Calculated properties

## Li2ZnTiH8 (No. 2), +3% [001] uniaxial strain
PBEsol results
orientationally averaged effective hole mass (harmonic average): 1.142 m_e
strain energy: 0.124 meV atom⁻¹
uniaxial stress σ (positive in tension): 0.446 GPa

## CdSnO3 (Pnma)
r2SCAN results
orientationally averaged effective hole mass (harmonic average): 1.931 m_e

## theta-Al2O3, sheared by +1.5% between the [010] and [100] axes
PBEsol results
orientationally averaged effective hole mass (harmonic average): 3.972 m_e

## LaScNb2O8 (No. 5)
PBE results
remark: doubtful
orientationally averaged effective hole mass (harmonic average): 1.786 m_e